trigonal MoSSe3W (P3m1) (+2% biaxial strain in the (0001) plane, other dimensions held) was studied in GFN1-xTB (tight binding), where its theoretical band gap equals 0.99 eV.